r2SCAN meta-GGA predicts that Ta6AlSb (space group Pm-3, no. 200) has a Ta–Ta nearest-neighbor distance of 2.59 Å, a closest Ta–Al contact distance of 2.92 Å and a closest Ta–Sb contact distance of 2.93 Å.

r2SCAN meta-GGA predicts that Sc3FeGa3Sn2 (space group P-62m, no. 189) has a n(Ga 4p) per atom summed over filled states of 2.3, a Ga 4p-band center vs. EF (occupied states) of -3.45 eV, a n(Sn 5s) per atom summed over filled states of 1.3, a Sn 5s-band center vs. EF (occupied states) of -7.83 eV, a n(Sn 5p) per atom summed over filled states of 3.1 and a Sn 5p-band center vs. EF (occupied states) of -2.74 eV.

r2SCAN meta-GGA gives Sc6SnSe3S2 (space group C2/m, no. 12) a Sc 3d contribution to N(EF) in states per eV per Sc atom of 0.69, a Sn 5s contribution to N(EF) in states per eV per Sn atom of 0.004, a Sn 5p contribution to N(EF) in states per eV per Sn atom of 0.13, a Se 4p contribution to N(EF) in states per eV per Se atom of 0.052 and a S 3p contribution to N(EF) in states per eV per S atom of 0.030.

r2SCAN meta-GGA gives Na10CaSn12 (space group I-43m) a n(Sn 5s) per atom summed over filled states of 1.6, an occupied Sn 5s band centre relative to the VBM of -6.48 eV, a n(Sn 5p) per atom summed over filled states of 3.0 and an occupied Sn 5p band centre relative to the VBM of -1.57 eV.

r2SCAN meta-GGA gives Sc3Ni8Ir (space group R3m, no. 160) an electronic DOS at the Fermi energy of 0.85 per eV per atom.

r2SCAN meta-GGA gives Ti2WP2 (space group P4/mbm, no. 127) a mean Bader charge on titanium atoms of 1.39 e, a mean Bader charge on tungsten atoms of 0.08 e and a mean Bader charge on phosphorus atoms of -1.43 e.

r2SCAN meta-GGA gives RaGa2 (space group P6/mmm, no. 191) a formation energy from the elements of -0.5 eV/atom.

r2SCAN meta-GGA gives V2IrC (space group R3m, no. 160) a mean Bader charge on vanadium atoms of 1.35 e, a mean Bader charge on iridium atoms of -0.95 e and a mean Bader charge on carbon atoms of -1.74 e.

r²SCAN+U predicts that Cr2AsO6 (space group P42/mnm, no. 136) has a n(O 2p) per atom summed over filled states of 4.9 and an O 2p-band center vs. EF (occupied states) of -4.01 eV.

r2SCAN meta-GGA predicts that Zr2In5 (space group P4/mbm) has a reflectivity for light of wavelength 450 nm of 51 %, a reflectivity for light of wavelength 550 nm of 53 %, a reflectivity for light of wavelength 633 nm of 54 % and a reflectivity for light of wavelength 650 nm of 55 %.

r²SCAN+U gives CoPaF6 (space group R-3) a calculated lowest direct bandgap of 1.74 eV and a calculated E_gap with SO coupling of 1.01 eV.

r2SCAN meta-GGA predicts that Ti3NbRh2 (space group P4/mmm, no. 123) has an interband part of Im ε(ω) at a photon energy of 3 eV of 21 and an interband part of Im ε(ω) at a photon energy of 5 eV of 12.